Simulation summary

According to DFT (PBEsol), cubic NbMo(311) (Fd3̄m) (7.7-Å-thick slab) has a calculated energy band gap of 0.00 eV. According to hybrid DFT (HSE06), the (010) surface of Fe2CoNi3 (Cmmm) (15.7 Å film) has a calculated energy band gap of 0.00 eV.